Within HSE06 hybrid DFT, the CuAu₃(11-20) surface in R-3m (5.7 Å slab) is found to have a theoretical band gap of 0.00 eV. Experiment gives bulk CuAu3 (ordered L1_2, Pm-3m) a band gap of 0 eV (metallic, no gap).
A two-dimensional structure of ReWTaS₆ in Cm (1 monolayer) was studied in HSE12s+SOC, where its theoretical band gap equals 1.48 eV.
the RuV₂(0001) surface in P-3m1 (13.3 Å slab) was studied in HSE12s, where its theoretical band gap equals 0.00 eV.
A (100)-oriented film of Ni₂Co₃Fe₂ (around 8 Å in thickness, indices relative to the ordered structure's axes, outermost Fe exchanged for Cu) was studied in HSEsol, where its theoretical band gap equals 0.00 eV.
The (010) surface of MgNiSi in Pnma (11.9 Å film) was studied in HSE06 hybrid DFT, where its theoretical band gap equals 0.00 eV.
GaCuY₂ in P4/mmm was studied in r2SCAN meta-GGA, where its theoretical band gap equals 0.00 eV.
A two-dimensional structure of VHf₂S₄Se₂ in C2/m (1 monolayer) was studied in HSEsol (remark: doubtful), where its theoretical band gap equals 0.51 eV.
A (11-20) film of MgCu2Se2 (about 8 Å thick (on the ordered crystal's own axes)) was studied in HSE06 hybrid DFT, where its theoretical band gap equals 1.75 eV.
Within r2SCAN meta-GGA, the (110) surface of Y2RuCo in Fm-3m (11.8 Å film) is found to have a theoretical band gap of 0.00 eV.
Within HISS, the RuMg₃(100) surface in I4/mmm (6.1 Å slab) is found to have a theoretical band gap of 0.00 eV.
Within HISS+SOC, the PbRhZrLi(110) surface in F-43m (6.9 Å slab) is found to have a theoretical band gap of 0.18 eV.
Within optPBE-vdW, NiRu₂Hf₃ in P4/mmm is found to have a theoretical band gap of 0.00 eV.
Within HSEsol, Cd2SPo in I-42d is found to have a theoretical band gap of 0.63 eV.
the SnAgBaNaSe₄(100) surface in I-4 (11.1 Å slab) was studied in optB88-vdW, where its theoretical band gap equals 1.33 eV.
AlZn₃Y₄ in R-3m was studied in HSEsol, where its theoretical band gap equals 0.00 eV.
Within HSE06 hybrid DFT, the Cd₄MgO₅(100) surface in I-4 (11.8 Å slab) is found to have a theoretical band gap of 0.93 eV.
Within PBEsol+DMFT, CoGaGe in F-43m is found to have a theoretical band gap of 0.00 eV.
the Ni₈ScP₂(001) surface in C2/m (13.4 Å slab) was studied in HSE06 hybrid DFT, where its theoretical band gap equals 0.00 eV.
Within r2SCAN+D3(BJ)+SOC, a two-dimensional structure of Mo₂S₃Te in P2/m (2-layer stack) is found to have a theoretical band gap of 0.94 eV.
Within HSE06 hybrid DFT, Ga₄Rh₄ZrHf₃Mg₄ in P-43m is found to have a theoretical band gap of 0.00 eV.
Within PBEsol+DMFT, PtCo₃ in I4/mmm is found to have a theoretical band gap of 0.00 eV.
LaSrF₅ in C2/c was studied in r2SCAN meta-GGA, where its theoretical band gap equals 7.58 eV.
the Mo₈W₂Nb(100) surface in C2/m (11.2 Å slab) was studied in HSE06 hybrid DFT, where its theoretical band gap equals 0.00 eV.
Within HSE06 hybrid DFT, HgMgS₂ in Pmn2₁ is found to have a theoretical band gap of 1.90 eV.
Within r2SCAN+D4, HgCd₂O₃ in R-3m is found to have a theoretical band gap of 0.44 eV.
A sheet of CaC12 in P6/mmm (2 layers) was studied in HSE12s, where its theoretical band gap equals 0.00 eV. As measured, bulk CaC12 (simple cubic) has a band gap of 0 eV (a metal, no gap).
Within HSE06 hybrid DFT, the (10-11) surface of HfZr2 in P6/mmm (10.0 Å film) is found to have a theoretical band gap of 0.00 eV. In experiments on bulk HfZr2 (phase not stated), the band gap is 0 eV (a metal, no gap).
RhNaRb₂Cl₆ in P-3m1 was studied in DFT-LDA, where its theoretical band gap equals 1.67 eV.
the Pd₃Pt₄Ir(100) surface in I4/mmm (9.7 Å slab) was studied in HSE06 hybrid DFT, where its theoretical band gap equals 0.00 eV.
Within HSE06 hybrid DFT, Zn₈Cu in I4/mmm is found to have a theoretical band gap of 0.00 eV.
A (100)-oriented film of AuKBr₃ (slab thickness of about 11 Å, surface indexed in the ordered cell) was studied in HSE06 hybrid DFT, where its theoretical band gap equals 0.79 eV.
Within HSE06 hybrid DFT, the Al₆Ga₂Co(010) surface in Immm (11.9 Å slab) is found to have a theoretical band gap of 0.00 eV.